Simulation summary

Task: estimate the DFT (r2SCAN) result for Zn$_7$CuCa$_2$ in P$\bar{4}$m2.
Answer: 3d-projected electron count per Cu site in the occupied bands 9.8, barycentre of the filled part of the Cu 3d band referenced to the Fermi energy -2.99 eV, 3d-projected electron count per Zn site in the occupied bands 10 and barycentre of the filled part of the Zn 3d band referenced to the Fermi energy -7.48 eV

Task: estimate the DFT (r2SCAN) result for CdMgGe$_2$P$_4$ in I$\bar{4}$.
Answer: electron effective mass 0.39 mₑ